| formula | symmetry | theory | remark | energy of mixing from Ce2Pt2In and Ce2Cu2In in the P4/mbm structure [meV/atom] |
|---|---|---|---|---|
| InPtCuCe₂ | Pmc2₁ | HSE06 hybrid DFT | doubtful: it includes the strain energy of another functional's geometry | -31.73 |